When the gas-phase dissociative electron attachment e⁻ + Ge(allyl)Me3 → GeMe3 + allyl⁻ is calculated with PBE0-D3(BJ)//ωB97X-D3(BJ) (remark: not checked against measurements), the thermochemical threshold Eth(0 K) is 2.26 eV.
We ran B2GP-PLYP-D3(BJ)//ωB97X-D3(BJ) on the gas-phase dissociative ionization e⁻ + AsH2(SMe) → AsH2⁺ + SMe + 2 e⁻ (remark: not checked against measurements) and found that its thermochemical threshold Eth(0 K) is 11.76 eV.